First-principles data

ωB97M(2) with measured sublimation enthalpies predicts that the reaction Ru(C6H6)(tmm)(g) + 4 O2(g) → Ru(s) + C6H6(g) + 4 CO2(g) + 3 H2(g) (tmm: trimethylenemethane) (remark: the same calculation in ωB97M-V missed its lab check) has a reaction enthalpy at 298 K of -17.74 eV.